Computed values

the gas-phase reaction Sn(tBu)(NMe2)3 + NH3 → Sn(tBu)(NH2)(NMe2)2 + HNMe2 | transition-state theory on r2SCAN-D4//PBE0-D3(BJ) (remark: not checked against measurements; the barrier from the reactants' complex may be much higher) | log10(k′/s⁻¹), with k′ the pseudo-first-order rate constant at 100 Pa co-reactant and 200 °C: -1.5 | log10(k′/s⁻¹), with k′ the pseudo-first-order rate constant at 100 Pa co-reactant and 300 °C: -0.8 | log10(k′/s⁻¹), with k′ the pseudo-first-order rate constant at 100 Pa co-reactant and 400 °C: -0.3
the gas-phase reaction W(NEt2)6 + H2O → W(NEt2)5(OH) + HNEt2 | transition-state theory on ωB97M-V//PBE0-D3(BJ) (remark: not checked against measurements; the barrier from the reactants' complex may be much higher) | log10(k′/s⁻¹), with k′ the pseudo-first-order rate constant at 100 Pa co-reactant and 200 °C: -23.8 | log10(k′/s⁻¹), with k′ the pseudo-first-order rate constant at 100 Pa co-reactant and 300 °C: -19.3 | log10(k′/s⁻¹), with k′ the pseudo-first-order rate constant at 100 Pa co-reactant and 400 °C: -16.2
gas-phase reaction Si(NCO)4 + NH3 → Si(NCO)3(NH2) + HNCO | transition-state theory on ωB97M(2)//PBE0-D3(BJ) (remark: not checked against measurements; the barrier from the reactants' complex may be much higher) | log10(k′/s⁻¹), with k′ the pseudo-first-order rate constant at 100 Pa co-reactant and 200 °C: -9.3 | log10(k′/s⁻¹), with k′ the pseudo-first-order rate constant at 100 Pa co-reactant and 300 °C: -7.3 | log10(k′/s⁻¹), with k′ the pseudo-first-order rate constant at 100 Pa co-reactant and 400 °C: -6.0
gas-phase reaction SiHMe3 + H2O → SiMe3(OH) + H2 | transition-state theory on r2SCAN-D4//PBE0-D3(BJ) (remark: not checked against measurements; the barrier from the reactants' complex may be much higher) | log10(k′/s⁻¹), with k′ the pseudo-first-order rate constant at 100 Pa co-reactant and 200 °C: -12.9 | log10(k′/s⁻¹), with k′ the pseudo-first-order rate constant at 100 Pa co-reactant and 300 °C: -10.1 | log10(k′/s⁻¹), with k′ the pseudo-first-order rate constant at 100 Pa co-reactant and 400 °C: -8.2
gas-phase reaction Sn(OEt)4 + H2S → Sn(OEt)3(SH) + EtOH | transition-state theory on ωB97M-V//PBE0-D3(BJ) (remark: not checked against measurements; the barrier from the reactants' complex may be much higher) | log10(k′/s⁻¹), with k′ the pseudo-first-order rate constant at 100 Pa co-reactant and 200 °C: 0.9 | log10(k′/s⁻¹), with k′ the pseudo-first-order rate constant at 100 Pa co-reactant and 300 °C: 1.1 | log10(k′/s⁻¹), with k′ the pseudo-first-order rate constant at 100 Pa co-reactant and 400 °C: 1.3
gas-phase reaction MoF5 + NH3 → MoF4(NH2) + HF | transition-state theory on CCSD(T)//PBE0-D3(BJ) (remark: not checked against measurements; the reactants first form a complex; the barrier from the reactants' complex may be much higher) | log10(k′/s⁻¹), with k′ the pseudo-first-order rate constant at 100 Pa co-reactant and 200 °C: 2.7 | log10(k′/s⁻¹), with k′ the pseudo-first-order rate constant at 100 Pa co-reactant and 300 °C: 2.6 | log10(k′/s⁻¹), with k′ the pseudo-first-order rate constant at 100 Pa co-reactant and 400 °C: 2.5
gas-phase reaction WBr4 + NH3 → WBr3(NH2) + HBr | transition-state theory on ωB97M(2)//PBE0-D3(BJ) (remark: not checked against measurements; the barrier from the reactants' complex may be much higher) | log10(k′/s⁻¹), with k′ the pseudo-first-order rate constant at 100 Pa co-reactant and 200 °C: -3.3 | log10(k′/s⁻¹), with k′ the pseudo-first-order rate constant at 100 Pa co-reactant and 300 °C: -2.1 | log10(k′/s⁻¹), with k′ the pseudo-first-order rate constant at 100 Pa co-reactant and 400 °C: -1.2
gas-phase reaction GeMe4 + NH3 → GeMe3(NH2) + CH4 | transition-state theory on PBE0-D3(BJ) (remark: not checked against measurements; the barrier from the reactants' complex may be much higher) | log10(k′/s⁻¹), with k′ the pseudo-first-order rate constant at 100 Pa co-reactant and 200 °C: -21.1 | log10(k′/s⁻¹), with k′ the pseudo-first-order rate constant at 100 Pa co-reactant and 300 °C: -16.8 | log10(k′/s⁻¹), with k′ the pseudo-first-order rate constant at 100 Pa co-reactant and 400 °C: -13.8
gas-phase reaction SbH3 + NH3 → SbH2(NH2) + H2 | transition-state theory on PBE0-D3(BJ) (remark: not checked against measurements; the barrier from the reactants' complex may be much higher) | log10(k′/s⁻¹), with k′ the pseudo-first-order rate constant at 100 Pa co-reactant and 200 °C: -15.6 | log10(k′/s⁻¹), with k′ the pseudo-first-order rate constant at 100 Pa co-reactant and 300 °C: -12.3 | log10(k′/s⁻¹), with k′ the pseudo-first-order rate constant at 100 Pa co-reactant and 400 °C: -9.9
gas-phase reaction Mg(OMe)2 + NH3 → Mg(NH2)(OMe) + MeOH | transition-state theory on CCSD(T)//PBE0-D3(BJ) (remark: not checked against measurements; the saddle lies below the separated products; the reactants first form a complex; the barrier from the reactants' complex may be much higher) | log10(k′/s⁻¹), with k′ the pseudo-first-order rate constant at 100 Pa co-reactant and 200 °C: 1.3 | log10(k′/s⁻¹), with k′ the pseudo-first-order rate constant at 100 Pa co-reactant and 300 °C: 2.5 | log10(k′/s⁻¹), with k′ the pseudo-first-order rate constant at 100 Pa co-reactant and 400 °C: 3.3
gas-phase reaction SiEt4 + NH3 → SiEt3(NH2) + C2H6 | transition-state theory on ωB97M-V//PBE0-D3(BJ) (remark: not checked against measurements; the barrier from the reactants' complex may be much higher) | log10(k′/s⁻¹), with k′ the pseudo-first-order rate constant at 100 Pa co-reactant and 200 °C: -22.2 | log10(k′/s⁻¹), with k′ the pseudo-first-order rate constant at 100 Pa co-reactant and 300 °C: -17.8 | log10(k′/s⁻¹), with k′ the pseudo-first-order rate constant at 100 Pa co-reactant and 400 °C: -14.7
gas-phase reaction Ru(Me-amd)2(CO)2 + H2 → RuH(Me-amd)(CO)2 + HMe-amd, Me-amd: N,N'-dimethylacetamidinato | transition-state theory on PBE0-D3(BJ) (remark: not checked against measurements; oxidative addition wasn't searched) | log10(k′/s⁻¹), with k′ the pseudo-first-order rate constant at 100 Pa co-reactant and 200 °C: -6.4 | log10(k′/s⁻¹), with k′ the pseudo-first-order rate constant at 100 Pa co-reactant and 300 °C: -4.5 | log10(k′/s⁻¹), with k′ the pseudo-first-order rate constant at 100 Pa co-reactant and 400 °C: -3.1
gas-phase reaction SnI4 + HF → SnFI3 + HI | transition-state theory on ωB97M(2)//PBE0-D3(BJ) (remark: not checked against measurements; the barrier from the reactants' complex may be much higher) | log10(k′/s⁻¹), with k′ the pseudo-first-order rate constant at 100 Pa co-reactant and 200 °C: -7.0 | log10(k′/s⁻¹), with k′ the pseudo-first-order rate constant at 100 Pa co-reactant and 300 °C: -5.2 | log10(k′/s⁻¹), with k′ the pseudo-first-order rate constant at 100 Pa co-reactant and 400 °C: -3.9
gas-phase reaction Si(OH)(OtBu)3 + NH3 → Si(NH2)(OH)(OtBu)2 + tBuOH | transition-state theory on r2SCAN-D4//PBE0-D3(BJ) (remark: not checked against measurements; the barrier from the reactants' complex may be much higher) | log10(k′/s⁻¹), with k′ the pseudo-first-order rate constant at 100 Pa co-reactant and 200 °C: -12.0 | log10(k′/s⁻¹), with k′ the pseudo-first-order rate constant at 100 Pa co-reactant and 300 °C: -9.6 | log10(k′/s⁻¹), with k′ the pseudo-first-order rate constant at 100 Pa co-reactant and 400 °C: -7.9
the gas-phase reaction Ge(OEt)4 + NH3 → Ge(NH2)(OEt)3 + EtOH | transition-state theory on r2SCAN-D4//PBE0-D3(BJ) (remark: not checked against measurements; the barrier from the reactants' complex may be much higher) | log10(k′/s⁻¹), with k′ the pseudo-first-order rate constant at 100 Pa co-reactant and 200 °C: -4.9 | log10(k′/s⁻¹), with k′ the pseudo-first-order rate constant at 100 Pa co-reactant and 300 °C: -3.6 | log10(k′/s⁻¹), with k′ the pseudo-first-order rate constant at 100 Pa co-reactant and 400 °C: -2.8
the gas-phase reaction Ni(dmap)2 + NH3 → Ni(NH2)(dmap) + Hdmap, dmap: 1-dimethylamino-2-propoxo | transition-state theory on CCSD(T)//ωB97M-V (remark: not checked against measurements; the saddle lies below the separated products; a ground state's spin is unsure; the products need a change of spin; the barrier from the reactants' complex may be much higher) | log10(k′/s⁻¹), with k′ the pseudo-first-order rate constant at 100 Pa co-reactant and 200 °C: -8.4 | log10(k′/s⁻¹), with k′ the pseudo-first-order rate constant at 100 Pa co-reactant and 300 °C: -6.5 | log10(k′/s⁻¹), with k′ the pseudo-first-order rate constant at 100 Pa co-reactant and 400 °C: -5.1
the gas-phase reaction TaF5 + NH3 → TaF4(NH2) + HF | transition-state theory on r2SCAN-D4//PBE0-D3(BJ) (remark: not checked against measurements; the saddle lies below the separated products; the barrier from the reactants' complex may be much higher) | log10(k′/s⁻¹), with k′ the pseudo-first-order rate constant at 100 Pa co-reactant and 200 °C: -2.4 | log10(k′/s⁻¹), with k′ the pseudo-first-order rate constant at 100 Pa co-reactant and 300 °C: -1.4 | log10(k′/s⁻¹), with k′ the pseudo-first-order rate constant at 100 Pa co-reactant and 400 °C: -0.7
gas-phase reaction As(OMe)3 + NH3 → As(NH2)(OMe)2 + MeOH | transition-state theory on CCSD(T)//PBE0-D3(BJ) (remark: not checked against measurements; the barrier from the reactants' complex may be much higher) | log10(k′/s⁻¹), with k′ the pseudo-first-order rate constant at 100 Pa co-reactant and 200 °C: -13.4 | log10(k′/s⁻¹), with k′ the pseudo-first-order rate constant at 100 Pa co-reactant and 300 °C: -10.7 | log10(k′/s⁻¹), with k′ the pseudo-first-order rate constant at 100 Pa co-reactant and 400 °C: -8.7
the gas-phase reaction Nb(NEt2)5 + H2O → Nb(NEt2)4(OH) + HNEt2 | transition-state theory on r2SCAN-D4//PBE0-D3(BJ) (remark: not checked against measurements; the barrier from the reactants' complex may be much higher) | log10(k′/s⁻¹), with k′ the pseudo-first-order rate constant at 100 Pa co-reactant and 200 °C: 1.6 | log10(k′/s⁻¹), with k′ the pseudo-first-order rate constant at 100 Pa co-reactant and 300 °C: 1.7 | log10(k′/s⁻¹), with k′ the pseudo-first-order rate constant at 100 Pa co-reactant and 400 °C: 1.7
gas-phase reaction PdCp(allyl) + NH3 → Pd(allyl)(NH2) + CpH | transition-state theory on r2SCAN-D4//PBE0-D3(BJ) (remark: not checked against measurements; the saddle lies below the separated products; the barrier from the reactants' complex may be much higher) | log10(k′/s⁻¹), with k′ the pseudo-first-order rate constant at 100 Pa co-reactant and 200 °C: -5.3 | log10(k′/s⁻¹), with k′ the pseudo-first-order rate constant at 100 Pa co-reactant and 300 °C: -3.8 | log10(k′/s⁻¹), with k′ the pseudo-first-order rate constant at 100 Pa co-reactant and 400 °C: -2.9
gas-phase reaction SeMe2 + NH3 → SeMe(NH2) + CH4 | transition-state theory on ωB97M(2)//ωB97M-V (remark: not checked against measurements; the program warned about an electronic state; the barrier from the reactants' complex may be much higher) | log10(k′/s⁻¹), with k′ the pseudo-first-order rate constant at 100 Pa co-reactant and 200 °C: -38.2 | log10(k′/s⁻¹), with k′ the pseudo-first-order rate constant at 100 Pa co-reactant and 300 °C: -30.9 | log10(k′/s⁻¹), with k′ the pseudo-first-order rate constant at 100 Pa co-reactant and 400 °C: -25.8
the gas-phase reaction WCl6 + SiH4 → WHCl5 + SiH3Cl | transition-state theory on ωB97M(2)//ωB97M-V (remark: not checked against measurements) | log10(k′/s⁻¹), with k′ the pseudo-first-order rate constant at 100 Pa co-reactant and 200 °C: -5.7 | log10(k′/s⁻¹), with k′ the pseudo-first-order rate constant at 100 Pa co-reactant and 300 °C: -4.0 | log10(k′/s⁻¹), with k′ the pseudo-first-order rate constant at 100 Pa co-reactant and 400 °C: -2.8
gas-phase reaction Ga(iPr)3 + HF → Ga(iPr)2F + C3H8 | transition-state theory on r2SCAN-D4//PBE0-D3(BJ) (remark: not checked against measurements; the barrier from the reactants' complex may be much higher) | log10(k′/s⁻¹), with k′ the pseudo-first-order rate constant at 100 Pa co-reactant and 200 °C: 3.8 | log10(k′/s⁻¹), with k′ the pseudo-first-order rate constant at 100 Pa co-reactant and 300 °C: 3.6 | log10(k′/s⁻¹), with k′ the pseudo-first-order rate constant at 100 Pa co-reactant and 400 °C: 3.5
gas-phase reaction Ir(iPr-amd)(CO)2 + H2 → IrH(CO)2 + HiPr-amd, iPr-amd: N,N'-diisopropylacetamidinato | transition-state theory on PBE0-D3(BJ) (remark: not checked against measurements; the saddle lies below the separated products; oxidative addition wasn't searched) | log10(k′/s⁻¹), with k′ the pseudo-first-order rate constant at 100 Pa co-reactant and 200 °C: -8.8 | log10(k′/s⁻¹), with k′ the pseudo-first-order rate constant at 100 Pa co-reactant and 300 °C: -5.4 | log10(k′/s⁻¹), with k′ the pseudo-first-order rate constant at 100 Pa co-reactant and 400 °C: -3.8
gas-phase reaction Nb(OEt)5 + NH3 → Nb(NH2)(OEt)4 + EtOH | transition-state theory on r2SCAN-D4//PBE0-D3(BJ) (remark: not checked against measurements; the saddle lies below the separated products; the barrier from the reactants' complex may be much higher) | log10(k′/s⁻¹), with k′ the pseudo-first-order rate constant at 100 Pa co-reactant and 200 °C: 0.2 | log10(k′/s⁻¹), with k′ the pseudo-first-order rate constant at 100 Pa co-reactant and 300 °C: 0.5 | log10(k′/s⁻¹), with k′ the pseudo-first-order rate constant at 100 Pa co-reactant and 400 °C: 0.7
gas-phase reaction ReO3Me + H2O → ReO3(OH) + CH4 | transition-state theory on r2SCAN-D4//PBE0-D3(BJ) (remark: not checked against measurements; the barrier from the reactants' complex may be much higher) | log10(k′/s⁻¹), with k′ the pseudo-first-order rate constant at 100 Pa co-reactant and 200 °C: -11.2 | log10(k′/s⁻¹), with k′ the pseudo-first-order rate constant at 100 Pa co-reactant and 300 °C: -8.8 | log10(k′/s⁻¹), with k′ the pseudo-first-order rate constant at 100 Pa co-reactant and 400 °C: -7.1
gas-phase reaction Rh(allyl)(chd) + H2 → RhH(chd) + propene, chd: 1,3-cyclohexadiene | transition-state theory on ωB97M(2)//PBE0-D3(BJ) (remark: not checked against measurements; a lower saddle may have been missed; oxidative addition wasn't searched) | log10(k′/s⁻¹), with k′ the pseudo-first-order rate constant at 100 Pa co-reactant and 200 °C: -15.7 | log10(k′/s⁻¹), with k′ the pseudo-first-order rate constant at 100 Pa co-reactant and 300 °C: -12.2 | log10(k′/s⁻¹), with k′ the pseudo-first-order rate constant at 100 Pa co-reactant and 400 °C: -9.8
the gas-phase reaction GeH4 + H2S → GeH3(SH) + H2 | transition-state theory on r2SCAN-D4//PBE0-D3(BJ) (remark: not checked against measurements; the barrier from the reactants' complex may be much higher) | log10(k′/s⁻¹), with k′ the pseudo-first-order rate constant at 100 Pa co-reactant and 200 °C: -18.2 | log10(k′/s⁻¹), with k′ the pseudo-first-order rate constant at 100 Pa co-reactant and 300 °C: -14.2 | log10(k′/s⁻¹), with k′ the pseudo-first-order rate constant at 100 Pa co-reactant and 400 °C: -11.4
gas-phase reaction SiF4 + NH3 → SiF3(NH2) + HF | transition-state theory on ωB97M-V//PBE0-D3(BJ) (remark: not checked against measurements; the barrier from the reactants' complex may be much higher) | log10(k′/s⁻¹), with k′ the pseudo-first-order rate constant at 100 Pa co-reactant and 200 °C: -8.3 | log10(k′/s⁻¹), with k′ the pseudo-first-order rate constant at 100 Pa co-reactant and 300 °C: -6.3 | log10(k′/s⁻¹), with k′ the pseudo-first-order rate constant at 100 Pa co-reactant and 400 °C: -4.9
gas-phase reaction ZnH2 + H2O → ZnH(OH) + H2 | transition-state theory on ωB97M-V//PBE0-D3(BJ) (remark: not checked against measurements; the barrier from the reactants' complex may be much higher) | log10(k′/s⁻¹), with k′ the pseudo-first-order rate constant at 100 Pa co-reactant and 200 °C: -3.8 | log10(k′/s⁻¹), with k′ the pseudo-first-order rate constant at 100 Pa co-reactant and 300 °C: -2.3 | log10(k′/s⁻¹), with k′ the pseudo-first-order rate constant at 100 Pa co-reactant and 400 °C: -1.3
gas-phase reaction SnCl4 + H2S → SnCl3(SH) + HCl | transition-state theory on ωB97M(2)//PBE0-D3(BJ) (remark: not checked against measurements; the barrier from the reactants' complex may be much higher) | log10(k′/s⁻¹), with k′ the pseudo-first-order rate constant at 100 Pa co-reactant and 200 °C: -6.2 | log10(k′/s⁻¹), with k′ the pseudo-first-order rate constant at 100 Pa co-reactant and 300 °C: -4.6 | log10(k′/s⁻¹), with k′ the pseudo-first-order rate constant at 100 Pa co-reactant and 400 °C: -3.4
gas-phase reaction Si(NEt2)4 + HF → SiF(NEt2)3 + HNEt2 | transition-state theory on r2SCAN-D4//PBE0-D3(BJ) (remark: not checked against measurements; the barrier from the reactants' complex may be much higher) | log10(k′/s⁻¹), with k′ the pseudo-first-order rate constant at 100 Pa co-reactant and 200 °C: -1.7 | log10(k′/s⁻¹), with k′ the pseudo-first-order rate constant at 100 Pa co-reactant and 300 °C: -1.0 | log10(k′/s⁻¹), with k′ the pseudo-first-order rate constant at 100 Pa co-reactant and 400 °C: -0.6